{"formula": "α-cristobalite SiO2(101) with 4.9 single silanols per nm²", "case": "reaction O-AlMeCl* + O3 → O-AlCl(CH2-OOOH)* (oxidant's insertion; following O-H* + AlMe2Cl → O-AlMeCl* + CH4; the grafted Al is bonded to one O and one OH of the surface), 1.63 nm² cell", "xc": "transition-state theory on rev-vdW-DF2//r2SCAN+rVV10", "remark": "not checked against measurements; one determinant describes ozone poorly; the saddle may be that of another motion", "log10 of the rate constant in s⁻¹ from the adsorbed state at 300 °C": 6.1, "log10 of the rate constant in s⁻¹ from the adsorbed state at 400 °C": 7.0}
{"formula": "initially bare rutile TiO2(110), after replacing 2.6 O per nm² by S", "case": "1.15 nm² surface cell", "xc": "r2SCAN+rVV10", "remark": "sensitive to the slab's thickness", "⟨q_Bader⟩ before modification, surface Ti sites taking up 1 added S [e]": 2.34, "⟨q_Bader⟩ after modification, surface Ti coordinated by 1 added S [e]": 2.25, "pre-modification average Ti–O back-bond distance (bonds that remain unbroken) at surface Ti sites that bind 1 added S [angstrom]": 1.997, "mean bond distance from surface Ti carrying 1 added S to its back-bonded O neighbours, intact bonds, after modification [angstrom]": 1.961}
{"formula": "SiH4* → SiH3* + H* on Cp-precovered Mo(110) (2.3 Cp/nm²)", "case": "surface cell area 1.75 nm²", "xc": "harmonic transition-state theory on rev-vdW-DF2", "remark": "this method missed its lab check on clean surfaces' barriers", "log10 of the backward rate constant in site⁻¹ s⁻¹ at 300 °C and unit coverages": 9.2, "log10 of the reactive sticking coefficient at 300 °C, neglecting site blocking by the layer": 0.0}
{"formula": "the aqueous conversion of [MnBr(H2O)5]⁺ (octahedral, sextet) to [MnBr(H2O)4]⁺ (trigonal bipyramidal, sextet)", "case": "balanced by liquid water", "xc": "PBE0-D3(BJ)/SMD//B3LYP-D4 with no outer waters", "remark": "not checked against measurements", "ΔG° at 25 °C [kJ mol⁻¹]": 8.4}
{"formula": "interstitial H near Si3N4 on polar GaN faces", "case": "4.9 Å into GaN from interface 2, N face (000-1) of GaN against Si3N4, bonded to 1 N at charge +1 and to 3 Ga at charge -1", "xc": "HSE06", "remark": "one site in one model; one charge is only metastable; this method missed its lab check; includes rebonding", "ΔQ (+1/0) [amu^½ Å]": 7.4}
{"formula": "O vacancy with added H and NH2 near the interface of SiO2 on Si(001) (model 2)", "case": "located in Si, interface 1 at a distance of 0.8 Å", "xc": "HISS", "remark": "one site in one model; shallow levels aren't counted; a lower structure may be missing", "stable defect charge at E_F − E_V = 0, with E_V that of Si [e]": 2, "stable charge state with the Fermi level at the conduction band minimum of Si [e]": 0.00}
{"formula": "amorphous In-Ga-O with In:Ga = 1:2", "case": "O atom (neighbours Ga at 1.79 Å (which has 4 O), In at 2.06 Å (4 O), In at 2.19 Å (6 O); 2.96 Å from the defect) at an O vacancy (charge +1; the missing O was bonded to 1 In and 2 Ga; nearest metals Ga at 2.0 Å, In at 2.0 Å, Ga at 2.5 Å, Ga at 3.0 Å and Ga at 3.4 Å)", "xc": "r2SCAN", "remark": "a learned potential made the glass; this form is never the stable one in HSE06", "N_s↑ − N_s↓ in the atom's PAW sphere [electrons]": 0.007, "p-electron spin moment of the atom within its PAW sphere [electrons]": 0.048}
{"formula": "wurtzite aluminum nitride", "case": "pair made of a substitutional Hf impurity at the Al site and a substitutional Zr impurity at the Al site (HfAl–ZrAl), charge -1, spin 1/2, about Cs symmetry, nucleus: Al with 4 N at 1.83 to 1.90 Å, 3.22 Å from the atom with the most spin, mean of 2 alike", "xc": "DD-PBE0 on HSE06 geometries", "remark": "the isotropic part lacks core polarization", "²⁷Al isotropic hyperfine coupling constant [MHz]": 23.3, "²⁷Al dipolar hyperfine coupling b (A_∥ = a_iso + 2b) [MHz]": 1.35}
{"formula": "HCHO(ads) → CH2(ads) + O(ads) on HfSi(210) (Si termination, b < c < a setting)", "xc": "harmonic transition-state theory on RPBE//rev-vdW-DF2", "log10 k_fwd (s⁻¹) at 200 °C": 4.3, "log10 k_fwd (s⁻¹) at 300 °C": 5.9, "log10 k_fwd (s⁻¹) at 400 °C": 7.1, "log10 of the backward rate constant in site⁻¹ s⁻¹ at 300 °C and unit coverages": -6.8, "log10 of the reactive uptake coefficient per gas-surface collision at T = 300 °C": -1.3}
{"formula": "amorphous Ga-Zn oxide (Ga:Zn = 2:1)", "case": "O atom (bonded to 1 Ga and 2 Zn; 2.23 Å from the defect) at interstitial H (charge -1; as a hydroxyl; nearest metals Ga at 2.4 Å, Zn at 2.5 Å, Zn at 3.1 Å, Ga at 3.1 Å and Zn at 3.2 Å)", "xc": "r2SCAN", "remark": "not checked against measurements; a learned potential made the glass; it may ionize in a larger cell; metals trap two of the electrons; without the cell's charged background, about 0.2 eV higher per unit of positive charge; with the core hole its sign may differ", "O 1s binding energy shift without final-state effects, relative to the O average in the defect-free film [eV]": -0.10, "initial-state ΔBE(O 1s) vs. the same atom without the defect [eV]": -0.15}
{"formula": "monoclinic hafnia", "case": "pair made of a substitutional Al impurity at the Hf site and a substitutional Al impurity at the Hf site (AlHf–AlHf), spin magnetic moments of 1 and 0 μB in charge states +1 and 0, respectively", "xc": "DD-r2SCAN", "remark": "the same atoms are lower as another defect; from an extrapolated curve; such barriers missed their lab check, and real ones can be far lower", "Marcus barrier for electron capture in charge state +1 [eV]": 2.41}
{"formula": "copper substituting for scandium at the coincidence interface of Al3Sc(111) with N-terminated wurtzite-type AlN(000-1)", "case": "one solute atom per 1.16 nm², with AlN strained 3.2% and 3.2% to fit a 4:13 surface-cell match at 13.9° rotation", "xc": "RPBE", "remark": "not checked against measurements; an idealized interface, with no sites tried inside the AlN", "solute segregation energy to the energetically preferred site from a substitutional site in bulk Al3Sc (negative if bound) [eV]": -1.33}